[HSE06 hybrid DFT] 2H-MoSe2 (#194), cerium substitutional on molybdenum: r_min(Ce–Se), charge state q = 0 = 2.71 angstrom, Δr(Ce) from the lattice site, q = 0 = 0.02 angstrom, r_min(Ce–Se), charge state q = -1 = 2.71 angstrom, Δr(Ce) from the lattice site, q = -1 = 0.03 angstrom